When Ca<sub>2</sub>FeAlPO<sub>3</sub> [P4/nmm, No. 129] is calculated with r2SCAN+U, the lowest optical phonon frequency ω<sub>opt</sub>(Γ) is 85 cm^-1.